DFT results

formula & space group & functional & result \\
\hline
La$_{4}$FeCo$_{3}$Si$_{4}$ & P$\bar{4}$2m, no. 111 & HSE06 hybrid DFT & theoretical bandgap energy 0.00 eV \\
Lu9Zr10N20 & R-3m & r2SCAN meta-GGA & V/N 12.7 Å3/atom \\
manganese(II) diarsenate & C2/c, no. 15 & r2SCAN meta-GGA & incompressibility 111 GPa \\
Ag$_{2}$Nb$_{2}$WO$_{8}$F$_{2}$ & Pc, no. 7 & r2SCAN meta-GGA & magnetic moment 0.00 Bohr magnetons per atom \\